First-principles data

With r2SCAN+rVV10, we obtain for C4H18Cl4CoN8O4 (P21/c, No. 14) an average Co Bader charge of 1.30 e, an average C Bader charge of 1.94 e, an average O Bader charge of -1.26 e, an average N Bader charge of -1.32 e, an average H Bader charge of 0.53 e and an average Cl Bader charge of -0.73 e.

Calculations on SrPtBr4 (I-4m2, No. 119) with r2SCAN+rVV10 yield an average Sr Bader charge of 1.61 e, an average Pt Bader charge of 0.31 e and an average Br Bader charge of -0.48 e.

With r2SCAN, we obtain for CaRuSi (P4/nmm, No. 129) an average Ca Bader charge of 1.35 e, an average Ru Bader charge of -1.09 e and an average Si Bader charge of -0.26 e.

With r2SCAN, we obtain for Ca4RhPt (C2/c, No. 15) an average Ca Bader charge of 1.21 e, an average Rh Bader charge of -2.19 e and an average Pt Bader charge of -2.63 e.

With r2SCAN+U+rVV10, we obtain for CsK2MnBr5 (I4/mcm, No. 140) an average Cs Bader charge of 0.85 e, an average K Bader charge of 0.85 e, an average Mn Bader charge of 1.29 e and an average Br Bader charge of -0.77 e.

Calculations on C16H10CrO6S (P21/m) with r2SCAN+rVV10 yield an average Cr Bader charge of 1.28 e, an average H Bader charge of 0.06 e, an average C Bader charge of 0.32 e, an average O Bader charge of -1.20 e and an average S Bader charge of 0.27 e.

With r2SCAN, we obtain for Li2PbGeS4 (I-42m, No. 121) an average Li Bader charge of 0.89 e, an average Pb Bader charge of 1.15 e, an average Ge Bader charge of 1.45 e and an average S Bader charge of -1.10 e.

With r2SCAN+rVV10, we obtain for Sc5Te4 (I4/m, No. 87) an average Sc Bader charge of 1.21 e and an average Te Bader charge of -1.51 e.